DFT results

Within HSE06 on r2SCAN geometries, an O atom (bonded to 3 In and 1 Ga at 1.84 to 2.32 Å) in amorphous indium gallium oxide with an atomic In:Ga ratio of 1:1 (quenched sample no. 6, free of defects) (remark: such values missed their lab check; a learned potential made the glass) is found to have a quadrupole coupling C_Q of ¹⁷O of 2.77 MHz.
Within optB88-vdW on rev-vdW-DF2 geometries, an ordered monolayer of the phosphonic acid C6H7O3P (R-PO(OH)2 → RPO3* + H2, R = phenyl) on bare Ni(111) (4.81 molecules per nm², 2 per cell) (remark: not checked against measurements) is found to have a reaction energy per molecule (from the uncoated surface and the gas, negative if favourable) of -1.39 eV.